Crystal & Case & Theory & Remark & Result \\
\hline
HCl/hydroxylated m-HfO$_2$(001), θ(HCl) = 0.9 nm⁻², bridging OH before adsorption 7.6 nm⁻² & 1.05 nm² surface cell & RPBE//r2SCAN+rVV10 & - & vacuum potential energy step change from the unmodified surface, relative to the deep-slab potential 0.09 eV \\
amorphous InGaZnO4 of low density (5.53 g/cm³) & O atom (neighbours Ga at 1.86 Å (which has 4 O), In at 2.07 Å (4 O), In at 2.23 Å (6 O); 2.83 Å from the defect) at an O vacancy (charge +1; the missing O was bonded to 1 In, 1 Ga and 2 Zn; nearest metals Ga at 1.8 Å, Zn at 2.0 Å, In at 2.3 Å, Zn at 2.6 Å and Ga at 3.5 Å) & DFT-r2SCAN & not checked against measurements; a learned potential made the glass; this form is never the stable one in HSE06 & oxygen-17 isotropic hyperfine coupling (HFC) -63.8 MHz; principal value of A(¹⁷O) with the smallest magnitude -51.9 MHz; principal ¹⁷O HFCC (middle in magnitude) -52.3 MHz; largest-magnitude principal value of the ¹⁷O hyperfine tensor -87.2 MHz \\